DFT results

tetragonal Ba2Ca4HfO8 (I4/mmm) / AM05 (remark: doubtful: the cell and its end members may not have kept one structure) / energy of mixing from Ba6HfO8 and Ca6HfO8 in the Fm-3m structure 130.1 meV/atom